DFT results

## Cd<sub>2</sub>SiGeN<sub>4</sub> [I-4]
HSE results
maximum phonon frequency at Γ (simulation cell): 868.8 cm⁻¹
alloy formation enthalpy from the I-42d parent compounds CdGeN<sub>2</sub> and CdSiN<sub>2</sub>: 3.645 meV per atom